Calculated properties

formula; space group; case; functional; remark; result
Zr0.75V0.25O2; No. 14; substitutionally disordered alloy; HSE06; -; calculated band gap 2.80 eV
C8H6Br2Cu2N4; No. 14; -; r2SCAN+rVV10; -; "exfoliation energy without relaxing the layer 37.1 meV/Å²; layer spacing in the crystal 5.86 Å; shortest contact between layers 2.73 Å"
B1 BaTe; -; point defect Li_i, optimal growth conditions for forming the defect; r2SCAN+rVV10 with HSE06 band edges; -; formation energy with Fermi level in mid gap -0.58 eV
thortveitite-type Er2Si2O7; -; (010) surface, top layer Er, then 2 O, from the bulk band edges; r2SCAN; 4f levels left out; electron affinity 0.26 eV
Mg2OSe; No. 59; point defect H_i, optimal growth conditions for forming the defect; r2SCAN with HSE06 band edges; -; "formation energy with Fermi level at valence band top (charge +1) 0.62 eV; formation energy with Fermi level at valence band top (charge 0) 3.23 eV; formation energy with Fermi level at valence band top (charge -1) 4.97 eV"
BaMg5As4; No. 164; point defect Se_As, 2d site at (1/3, 2/3, 0.85), at the chemical potential limit minimizing the defect formation energy; r2SCAN with HSE06 band edges; -; formation energy with Fermi level in mid gap -0.14 eV
La2Ru3Ge5; No. 72; neutral point defect V_Ge, Wyckoff position 4b (0.5, 0, 0.25), in the Ge-rich limit; r2SCAN; -; "unrelaxed formation energy 2.62 eV; change of net moment 0.0 μB"
K2NiF4-type Sr2RuO4; -; (001) surface, top layer O, then Sr; r2SCAN; -; tensile surface stress averaged over directions 1.3 N/m
TiRuRhGa; No. 216; (111) surface, top layer Ga, then Ru; r2SCAN; -; work function 4.90 eV
YAl3N4; Cm; Mn at the Y position; r2SCAN with HSE06 band edges; Its formation energy is below zero at every Fermi level, so either the crystal takes up this defect in bulk, or a competing phase that would limit it isn't listed; "transition level above valence band (+2/+1) 1.09 eV; transition level below conduction band (+2/+1) 2.61 eV; transition level above valence band (+1/0) 1.78 eV; transition level below conduction band (+1/0) 1.93 eV; transition level above valence band (0/-1) 2.44 eV; transition level below conduction band (0/-1) 1.27 eV"
BaZnCl4; No. 60; (001) surface, top layer Cl, then Cl and BaZn, from the bulk band edges; r2SCAN+rVV10; -; electron affinity 2.69 eV
alpha-Sr2Cu(BO3)2; -; (21-1) surface, top layer O (out of BO2), then O (out of BO), B (out of BO), BO (out of BO2) and Sr2O2, from the bulk band edges; HSE06; -; electron affinity 1.91 eV
corundum (Al2O3); -; C_Al–Cl_O center; HSE06; "C_Al–Cl_O(-2) can rearrange into a lower defect; C_Al–Cl_O(-2) has rearranged away from the named sites; C_Al–Cl_O can rearrange into a lower defect"; "transition level above valence band (0/-2) 5.34 eV; transition level below conduction band (0/-2) 2.76 eV"
Ag2CrO2(PO4); C2/m; (201) surface, ending in Ag2O over 3 O, from the bulk band edges; r2SCAN; -; electron affinity 5.50 eV
ordered BaZr0.5Ti0.5O3; No. 225; point defect Mn_Zr; r2SCAN with HSE06 band edges; further charges may be stable; emission width at 300 K (hole capture at charge -1) 0.67 eV
Sr2Cr3O8; No. 2; (011) surface, top layer O, then O and SrCr; r2SCAN+U; -; surface energy 0.75 J/m2